r²SCAN+U predicts that NiTcF6 [Pn-3] (element: Tc) has a principal EFG component V_zz at Tc of -0.16 10²¹ V/m², a technetium quadrupole asymmetry parameter of 0.00, a quadrupole coupling of ⁹⁹Tc of 0.51 MHz and a frequency of ⁹⁹Tc's highest NQR line of 0.08 MHz.